DFT-r2SCAN gives Ti4N5 [I4/m] a spread of the SC gap Δ(k) over the FS (r2SCAN, incl. any SOC correction) of 116 %, a clean-limit λ_L (r2SCAN, SOC-corrected where applicable) of 79 nm, a r2SCAN superconducting coherence length in the clean limit, including any spin-orbit correction of 22 nm, a λ⟨ω²⟩ (r2SCAN, with any SOC correction) of 1194 meV² and a r2SCAN logarithmically averaged phonon energy ħω_log, with the spin-orbit coupling correction if any of 20.8 meV.